DFT results

MgZnSSe (space group R3m) by HSE06 => calculated band gap 2.80 eV
AgZnPO4 (space group I-4) by PBEsol+D3(BJ) => mean electron effective mass 0.50 m_e
orthorhombic HgLi2SiSe4 (space group Pmn2_1) by PBEsol => mean electron effective mass 0.19 m_e
rhombohedral Tl2Pt3SeS (space group R3m) by r2SCAN (remark: doubtful: it relaxed to a cell whose proportions differ from the given one's by over 8%) => volume 22.2 Å³/atom